DFT results

* CuInGeS$_{4}$ in #82: r2SCAN germanium 4s band centre (filled states only, valence band top at zero) -10.34 eV, germanium 4p occupation number per atom 2.2, sulfur 3p occupation number per atom 4.6, sulfur 3p band centre (filled states only, valence band top at zero) -3.23 eV
* Ba$_{3}$VBS$_{7}$ in #62: r2SCAN+rVV10 sulfur 3p band centre (filled states only, valence band top at zero) -2.06 eV